First-principles data

Within HSE06, VO10N3 (P2_1/c, no. 14) is found to have a calculated smallest direct band-gap energy E_g,dir of 4.78 eV.
Within HSE06, Na12Ce7O21 (P1, no. 1) is found to have a calculated smallest direct band-gap energy E_g,dir of 3.64 eV and a calculated electronic band gap E_g with SOC included of 3.54 eV.
Within HSE06, AcNbO4 (I41/a) is found to have a calculated smallest direct band-gap energy E_g,dir of 6.08 eV.
Within HSE06, wurtz-stannite CdLi2SiS4 is found to have a calculated smallest direct band-gap energy E_g,dir of 3.96 eV. In the lab, CdLi2SiS4 (Pmn21) shows a band gap of 3.76 eV (orthorhombic).
Within HSE06, Al5InZn4S12 (P1, no. 1) is found to have a calculated smallest direct band-gap energy E_g,dir of 4.16 eV, a calculated electronic band gap E_g with SOC included of 4.01 eV, a mass per unit volume of 3.11 g/cc and a formation energy ΔE_cp relative to the most competing phases of 26 meV/atom.
Rb2Sn2O3 (I213) was studied in HSE06, where its calculated smallest direct band-gap energy E_g,dir equals 2.15 eV and its calculated electronic band gap E_g with SOC included equals 2.02 eV.
GaGe2Si15Te2 (Cmc2_1, no. 36) was studied in HSE06, where its calculated smallest direct band-gap energy E_g,dir equals 1.04 eV.
Within r²SCANh, Lu2CaO4 (Fd-3m, no. 227) is found to have a calculated smallest direct band-gap energy E_g,dir of 5.23 eV, a mass per unit volume of 7.21 g/cc and a formation energy ΔE_cp relative to the most competing phases of 37 meV/atom. Measurements on Lu2CaO4 (CaFe2O4 type, Pnma) find a density of 8.09 g/cm³ (single crystal, X-ray diffraction).
Zn6Ga10Ge9N26 (P3) was studied in HSE06, where its calculated smallest direct band-gap energy E_g,dir equals 3.14 eV.
Ge2SO12Se3 (R-3, no. 148) was studied in HSE06, where its calculated smallest direct band-gap energy E_g,dir equals 4.67 eV and its calculated electronic band gap E_g with SOC included equals 4.67 eV.
ThCu2Cs2S4 (Pnnm, no. 58) was studied in HSE06, where its calculated smallest direct band-gap energy E_g,dir equals 2.79 eV, its calculated electronic band gap E_g with SOC included equals 2.74 eV, its mass per unit volume equals 4.46 g/cc and its formation energy ΔE_cp relative to the most competing phases equals 53 meV/atom.
MoZn3N4 (Pbca, no. 61) was studied in HSE06, where its calculated smallest direct band-gap energy E_g,dir equals 3.30 eV and its calculated electronic band gap E_g with SOC included equals 3.09 eV.
Within HSE06, FeSbSe (P2_1/c, no. 14) is found to have a calculated smallest direct band-gap energy E_g,dir of 1.45 eV.
Within HSE06, BeZnMg2Te4 (Pmn2_1, no. 31) is found to have a calculated smallest direct band-gap energy E_g,dir of 2.82 eV.
Within HSE06, SnO2 (P2_1/c, no. 14) is found to have a calculated smallest direct band-gap energy E_g,dir of 3.23 eV. Experiment gives SnO2 (rutile, P42/mnm) a band gap of 3.5 eV.
Within HSE06, Zn2GeSiAs4 (I-42m, no. 121) is found to have a calculated smallest direct band-gap energy E_g,dir of 0.61 eV and a calculated electronic band gap E_g with SOC included of 0.37 eV.
FeBiF4 (P4/nnc, no. 126) was studied in HSE06, where its calculated smallest direct band-gap energy E_g,dir equals 3.21 eV and its calculated electronic band gap E_g with SOC included equals 2.73 eV.
Within HSE06, defect chalcopyrite In2HgTe4 (I-4, no. 82) is found to have a calculated smallest direct band-gap energy E_g,dir of 1.30 eV. Measurements on In2HgTe4 (I-4) find a band gap of 0.86 eV (defect chalcopyrite (uncertain), 298 K).
chalcopyrite BeSiAs2 (I-42d, no. 122) was studied in HSE06, where its calculated smallest direct band-gap energy E_g,dir equals 1.66 eV and its calculated electronic band gap E_g with SOC included equals 1.56 eV.
Be2GeSiN4 (I-4, no. 82) was studied in HSE06, where its calculated smallest direct band-gap energy E_g,dir equals 4.83 eV and its calculated electronic band gap E_g with SOC included equals 4.70 eV.
InNiZrLi (F-43m, no. 216) was studied in HSE06, where its calculated smallest direct band-gap energy E_g,dir equals 1.37 eV and its calculated electronic band gap E_g with SOC included equals 0.82 eV.
Within r²SCAN, Th3CO4 (R-3m, no. 166) is found to have a calculated smallest direct band-gap energy E_g,dir of 1.83 eV.
ZnNiF6 (R-3) was studied in HSE06, where its calculated smallest direct band-gap energy E_g,dir equals 3.72 eV.
USc6C6 (R-3) was studied in HSE06, where its calculated smallest direct band-gap energy E_g,dir equals 1.36 eV.
GaInRbCsO4 (I-4, no. 82) was studied in HSE06, where its calculated smallest direct band-gap energy E_g,dir equals 3.98 eV, its calculated electronic band gap E_g with SOC included equals 3.90 eV, its mass per unit volume equals 5.14 g/cc and its formation energy ΔE_cp relative to the most competing phases equals 18 meV/atom.
WCrO6 (C2/m, no. 12) was studied in HSE06, where its calculated smallest direct band-gap energy E_g,dir equals 2.17 eV and its calculated electronic band gap E_g with SOC included equals 2.14 eV.
NbCdLaSrO6 (P2_1, no. 4) was studied in HSE06, where its calculated smallest direct band-gap energy E_g,dir equals 5.12 eV, its mass per unit volume equals 6.32 g/cc and its formation energy ΔE_cp relative to the most competing phases equals -12 meV/atom.
Within HSE06, Gd3ZrO5N (Cmc21) is found to have a calculated smallest direct band-gap energy E_g,dir of 4.57 eV, a calculated electronic band gap E_g with SOC included of 4.46 eV, a mass per unit volume of 7.32 g/cc and a formation energy ΔE_cp relative to the most competing phases of 123 meV/atom.
YTlSe2 (R-3m, no. 166) was studied in HSE06, where its calculated smallest direct band-gap energy E_g,dir equals 2.60 eV and its calculated electronic band gap E_g with SOC included equals 1.66 eV.
chalcopyrite SnZnP2 was studied in r²SCAN+rVV10, where its calculated smallest direct band-gap energy E_g,dir equals 1.28 eV and its calculated electronic band gap E_g with SOC included equals 1.26 eV. When SnZnP2 (I-42d) is measured, the band gap is 1.62 eV and the band gap is 1.45 eV (chalcopyrite).
Within r²SCANh, Mg2Ag3AsO6 (C2/m, no. 12) is found to have a calculated smallest direct band-gap energy E_g,dir of 2.06 eV, a calculated electronic band gap E_g with SOC included of 2.04 eV, a mass per unit volume of 6.29 g/cc and a formation energy ΔE_cp relative to the most competing phases of -24 meV/atom.
Within HSE06, VNaN2 (R32, no. 155) is found to have a calculated smallest direct band-gap energy E_g,dir of 1.76 eV.